Calculated properties

We ran r2SCAN+SOC + Boltzmann transport with a constant mean free path on SrPd2Ge2 [I4/mmm] (r²SCAN geometry) (remark: the same calculation in r2SCAN missed its lab check) and found that its initial slope dρ_H/dB of the ordinary Hall resistivity for B ∥ a at 295 K (negative if electron-like) is 0.183 ×10⁻¹⁰ m³/C, its ordinary weak-field Hall coefficient at 295 K with the field along the c axis (negative for electron-like carriers) is 0.704 ×10⁻¹⁰ m³/C and its ordinary Hall coefficient R0 in the weak-field limit at 295 K, averaged over directions (negative for electron-like carriers) is 0.357 ×10⁻¹⁰ m³/C.
We ran r²SCAN on the complex formed by tungsten at the hafnium position and nitrogen at the oxygen position in HZO [Pc] (polar orthorhombic phase, Hf and Zr in alternate (001) planes, charge +1, on the O site with 2 Hf at 2.04 to 2.13 Å and 1 Zr at 2.17 Å, atom: W with 1 N at 1.76 Å and 6 O at 1.99 to 2.36 Å, part of the defect) and found that its ground-state partial charge on tungsten from Bader analysis is 2.83 e.
We ran r2SCAN+rVV10 on 6-atom Cu cluster on the Ir(111) surface (most stable of the structures adsorbed flat) and found that its min. d(Cu–Cu), intracluster is 2.52 angstrom, its d_min to surface Ir is 2.49 angstrom, its qB(cluster) is 0.97 e, its total Hirshfeld spin moment of the cluster is 0.0 μB and its adhesion energy relative to the free cluster frozen in its supported geometry (positive = bound) is 12.37 eV.
When one He atom in a-ZrSiO4 (transition state, bottleneck of one cell, ring atoms: 2 Zr, 3 Si and 5 O, center to nearest atom of unperturbed glass: 1.96 Å, shortest contact: 2.18 Å for He–O) is calculated with r2SCAN+rVV10 (remark: a learned potential made the glass), the highest harmonic frequency of the guest (host atoms fixed) is 640 cm⁻¹ and the 2nd highest guest harmonic frequency in the frozen-host approximation is 440 cm⁻¹.
When an H atom (neighbours Zn at 1.60 Å (which has 3 O), Zn at 1.70 Å (3 O); nearest O at 2.72 and 2.73 Å) at an O vacancy holding one H (charge 0; as H on metal; the missing O was bonded to 4 Zn; nearest metals Zn at 1.7 Å, Zn at 2.1 Å, Zn at 2.2 Å, Zn at 2.7 Å and Ga at 3.2 Å) in amorphous Ga-Zn mixed oxide with a molar Ga-to-Zn ratio of 1:5 is calculated with LAK on r2SCAN geometries (remark: a learned potential made the glass; it may ionize in a larger cell; this form is never the stable one in HSE06), the spin-up minus spin-down s-electron count in the atomic PAW sphere is 0.012 electrons.
When Sr_i in a-SiCN:H ([H] = 39 at.%) (Fermi level at the middle of the band gap) is calculated with HSE06 on r2SCAN geometries (remark: not checked against measurements; the glass is a bond-switching model; no lower charge was tried), the q of the most stable charge state is 0.00 e.
When the gas-phase dissociation InMe(NMe2) → In(NMe2) + CH3 is calculated with CCSD(T)//ωB97X-D3(BJ) (remark: not checked against measurements), the dissociation energy at 0 K is 0.75 eV.
We ran ωB97M-V with measured sublimation enthalpies and rev-vdW-DF2's formation energy of the solid on the reaction 2 Ru(Me-amd)2(CO)2(g) + 9 SiH2Cl2(g) → Ru2Si3(s) + 6 SiHCl3(g) + 4 CH3NCCH2(g) + 4 HCN(g) + 4 CO(g) + 12 H2(g) (Me-amd: N,N'-dimethylacetamidinate) (remark: this method missed its lab check) and found that its heat of reaction at 298 K (ΔH) is 9.92 eV.
We ran B2GP-PLYP-D3(BJ)//ωB97X-D3(BJ) on the fragmentation of an isolated HfF2(NH3) molecule into HfF2⁻ and NH3 upon electron attachment (remark: not checked against measurements; the spin-orbit correction may lower a closed shell slightly too much) and found that its thermochemical reaction threshold ΔE(0 K) is 0.09 eV.
When MeSO3H adsorbed on bare monoclinic WO3(001) (adsorbed as the whole molecule, 0.92 per square nanometre) is calculated with r2SCAN+rVV10, the Q_Bader(adsorbate), net is 0.04 e and the adsorption-induced vacuum level shift is -0.98 eV.
We ran rev-vdW-DF2 on CCHC* → CHC* + C* on Ru(0001) and found that its C–C separation in the transition state of the bond undergoing scission is 1.90 angstrom, its imaginary frequency of the transition state (magnitude, rigid slab) is 325 cm⁻¹, its net charge on the adsorbate at the saddle point (Bader partitioning) is -1.12 e and its ZPE correction to Ea,fwd is -0.08 eV.
We ran transition-state theory on r2SCAN+rVV10 on the reaction MoO2Cl2 → MoOCl2* + O* at a full inhibitor layer of butylamine (bound by BuNH2 → C4H10N* + ½ H2; 5.9 per nm²), less one molecule per cell, on bare Mo(110) surface (1.54 nm² supercell, gas pressure 10 Pa) (remark: not checked against measurements; from a constrained structure, not a true saddle; the top may be a constrained point on the way into the layer; with estimated vibrations) and found that its log10 of the reaction probability per surface collision at 400 °C is -0.1.
We ran HSE06 on r2SCAN+rVV10 geometries on a 4-layer stack of InSe in AbbA BccB CaaC AccA stacking (sites lettered from the bottom, anions in capitals) (remark: not checked against measurements) and found that its avg. ESP at layer 2 atoms minus avg. ESP at layer 1 atoms (bottom-up numbering) is 13.7 mV, its avg. ESP at layer 3 atoms minus avg. ESP at layer 2 atoms (bottom-up numbering) is -0.1 mV and its avg. ESP at layer 4 atoms minus avg. ESP at layer 3 atoms (bottom-up numbering) is -13.2 mV.
We ran r²SCAN on N on O's site in amorphous In-Ga oxide (In:Ga = 1:1) (at an O site originally bonded to Ga at 1.83 Å, In at 2.11 Å, In at 2.16 Å, Fermi level at the conduction band minimum, against ½N2 and ½O2) (remark: a learned potential made the glass; not checked against measurements, and a related check on crystals missed; one site in one model) and found that its formation energy in charge state +1 is 5.37 eV and its formation energy in charge state -1 is 4.06 eV.
We ran r2SCAN+rVV10 on rutile TiO2 with 2 Ti replaced by Te in a supercell of 8 formula units (one quasirandom arrangement, vanishing stress tensor, sp. gr. Cm, ideal rutile crystal axes labeled so that a ≤ b) (remark: this method missed its lab check; the cell is polar, so this may be a frozen ferroelectric's response; undoped rutile TiO2 comes out much too soft) and found that its soft-mode frequency along the a axis is 35 cm⁻¹, its polar soft-mode frequency ωSM along b is 35 cm⁻¹, its soft-mode frequency (E ∥ c) is 63 cm⁻¹, its soft-mode fraction of the ionic dielectric constant along a is 0.69, its fractional soft-mode contribution to ε_ion along b is 0.69 and its soft-mode share of the c-axis lattice permittivity is 0.58.
When the breakup of free GeH(NH2)⁺ into the NH2⁺ fragment ion and its neutral partner GeH is calculated with ωB97M-V//ωB97X-D3(BJ) (remark: not checked against measurements), the energy change on dissociation at 0 K is 6.14 eV.